Simulation summary

* amorphous InGaZnO4 with a low mass density of 5.24 g cm⁻³, Ga atom (bonded to 5 O at 1.86 to 2.25 Å), pristine, quenched model 2: DFT-r2SCAN (remark: such values missed their lab check; a learned potential made the glass) quadrupole coupling C_Q of ⁷¹Ga -10.8 MHz, field-gradient asymmetry η 0.35